Compound	Space group	Theory	Cell volume per atom [Å³ per atom]
Zn2SnGeN4	Pmn21	r²SCAN	12
Er1 Ge2 Rh3	Imma	r²SCAN	17
Hf24 O64 Po1 Si7	P-42m	r²SCAN	11
CsCa3SiAs	P4/nmm	r²SCAN	33
Nb3 Os1 Re1	R-3m	r²SCAN	16
Al12 W1	Im-3	r²SCAN	16
Hf3 Te4	P63/m	r2SCAN+rVV10	29
Fe5AlSi4	P4/mmm	r²SCAN	10